Computed values

We ran DFT (PBEsol) on Cd2MnSe3 (P63mc) (on the lattice of Cd2MnS3) (remark: without LO-TO splitting) and found that its maximum zone-center phonon frequency (no LO-TO splitting) is 271 cm-1.

When W2GeC (P6_3/mmc) is calculated with HSE03, the calculated energy band gap is 0.00 eV.

When MnPdCuGe2 (I-4m2) is calculated with DFT-LDA, the cell volume per atom is 14.7 A^3/atom.

When Ag2MgTe2 (P-3m1) is calculated with DFT (PBEsol), the cell volume per atom is 24.3 A^3/atom.

When V3HfB8 (P6/mmm) is calculated with DFT (PBEsol), the cell volume per atom is 8.2 A^3/atom.

When Cd2BeTe3 (Cmc2_1) is calculated with DFT (PBEsol), the lowest optical phonon frequency at Γ (imaginary shown as negative) is 34.41 cm-1, the lattice thermal conductivity (κxx + κyy + κzz)/3 at 300 K is 4.749 W m⁻¹ K⁻¹ and the isotropic average of the lattice thermal conductivity tensor at 300 K in the absence of isotopic disorder is 4.846 W m⁻¹ K⁻¹.

When TlInS2 (I4/mcm) is calculated with r2SCAN meta-GGA, the E_form is -0.24 eV per atom.

When YLuV2Se8 (I-4) (-0.75% biaxial strain in the (001) plane) is calculated with PET-MAD-S 1.6 (machine-learned potential) (remark: without LO-TO splitting), the maximum zone-center phonon frequency (no LO-TO splitting) is 349 cm-1.